DFT results

M-fergusonite lutetium orthoniobate / PET-MAD-S 1.6 (machine-learned potential) / volume per atom: 12 Å3/atom